α-In₂Se₃-structured Ga₂S₃ single layer, at +4% biaxial strain, in a form with both metals fourfold, on the polar form's lattice; LDA (remark: not checked against measurements); energy relative to the polar form 76.74 meV per 5-atom cell